DFT results

compound  symmetry  theory  remark  alloy formation enthalpy from the Pm-3m parent compounds BaSnO3 and BaSnS3 [meV atom⁻¹]
SnBaSO2  P4/mmm  AM05  doubtful: the cell and its end members may not have kept one structure  201.4
Sn2Ba2S5O  I4/mmm  HSE06 hybrid DFT  doubtful: it includes the strain energy of another functional's geometry  40.36